Computed values

CdMnTe₂ [Cm, #8], +2.4% uniaxial strain along [010] / GGA-PBEsol / maximum first-shell bond length around manganese: 2.717 angstrom / average transverse strain: -0.903 %
MnNi₂Pt [Pmmm, #47], -0.5% uniaxial strain along [001] / GGA-PBE / maximum first-shell bond length around manganese: 2.697 angstrom / average transverse strain: 0.160 %
Mn2STe [P21/m], -2.4% uniaxial strain along [001] / GGA-PBE / maximum first-shell bond length around manganese: 2.874 angstrom / average transverse strain: 0.637 %
MnTaZr [Imma, #74] / GGA-PBE / maximum first-shell bond length around manganese: 3.219 angstrom
Fe₂Mn [C2/m, #12], -2.4% uniaxial strain along [001] / GGA-PBEsol / maximum first-shell bond length around manganese: 2.468 angstrom / average transverse strain: 0.490 %
Fe₂MnNi₉ [Cmmm, #65], -0.8% biaxial strain in the (001) plane / GGA-PBEsol / maximum first-shell bond length around manganese: 2.487 angstrom / strain component in the direction normal to (001): 0.917 %
Ga₁₀HfMn₂Sr [Pmmm, #47] / DFT-LDA / maximum first-shell bond length around manganese: 2.460 angstrom
FeMnNi₃Pd₃ [Pmmm, #47] / r2SCAN meta-GGA / maximum first-shell bond length around manganese: 2.750 angstrom
CuMnNi₂ [Cmmm, #65], -0.5% uniaxial strain along [100] / DFT-LDA / maximum first-shell bond length around manganese: 2.477 angstrom / average transverse strain: 0.142 %
CoMnNiPd [Pmmm, #47], -2% biaxial strain in the (100) plane / GGA-PBE / maximum first-shell bond length around manganese: 2.626 angstrom / strain component in the direction normal to (100): 2.667 %
Co₂Fe₂Mn [Fmmm, #69], -1% biaxial strain in the (001) plane / GGA-PBE / maximum first-shell bond length around manganese: 2.449 angstrom / strain component in the direction normal to (001): 0.706 %
Cu₇MnSb₄ [Amm2, #38], +1% uniaxial strain along [001] / GGA-PBE / maximum first-shell bond length around manganese: 2.867 angstrom / average transverse strain: -0.377 %